DFT results

According to DFT (r2SCAN), CoRuTa in No. 194 (remark: without LO-TO splitting) has a top optical phonon of 270 cm⁻¹.

According to PET-OMat-S (machine-learned potential), Zn$_2$Cs$_2$STe$_2$ in No. 12 (remark: without LO-TO splitting) has a top optical phonon of 323 cm⁻¹.

At the DFT-PBEsol level, Zn2OSe in I-42d (remark: without LO-TO splitting) shows a top optical phonon of 452 cm⁻¹.

According to DFT-PBEsol, Hf2FeCu in Fm-3m (remark: without LO-TO splitting) has a top optical phonon of 177 cm⁻¹.

According to PET-OMat-S (machine-learned potential), Sn$_4$AgAuNi$_2$ in No. 12 (remark: without LO-TO splitting) has a top optical phonon of 219 cm⁻¹.

According to DFT-PBEsol, GaZnAu$_2$La in No. 119 (remark: without LO-TO splitting) has a top optical phonon of 182 cm⁻¹.

According to SevenNet-l3i5 (machine-learned potential), W$_6$V$_5$Ta in No. 71 (remark: without LO-TO splitting) has a top optical phonon of 260 cm⁻¹.

At the MACE-MPA-0 (machine-learned potential) level, Tl$_2$SeCl$_2$Br$_4$ in No. 87 (remark: without LO-TO splitting) shows a top optical phonon of 243 cm⁻¹.

At the DFT-PBEsol level, Zr4CoAg in P4/mmm (remark: without LO-TO splitting) shows a top optical phonon of 220 cm⁻¹.

According to SevenNet-l3i5 (machine-learned potential), Zn$_2$HfSc in No. 123 (remark: without LO-TO splitting) has a top optical phonon of 175 cm⁻¹.

At the DFT-PBEsol level, Ni$_2$Ca$_2$Ge in No. 15 (remark: without LO-TO splitting) shows a top optical phonon of 248 cm⁻¹.

According to DFT-PBEsol, SnPd$_8$Sb$_2$ in No. 12 (remark: without LO-TO splitting) has a top optical phonon of 214 cm⁻¹.

According to DFT-PBEsol, Pb$_2$MgSSe$_2$ in No. 44 (remark: without LO-TO splitting) has a top optical phonon of 218 cm⁻¹.

According to MACE-MPA-0 (machine-learned potential), RuSr$_2$KO$_5$ in No. 71 (remark: not the ground state; without LO-TO splitting) has a top optical phonon of 577 cm⁻¹.

At the DFT (r2SCAN) level, CoFeTi$_2$Sb$_2$ in No. 160 (remark: doubtful; without LO-TO splitting) shows a top optical phonon of 270 cm⁻¹.

At the PET-MAD-S 1.6 (machine-learned potential) level, HgNaRb$_2$F$_6$ in No. 87 (remark: without LO-TO splitting) shows a top optical phonon of 486 cm⁻¹.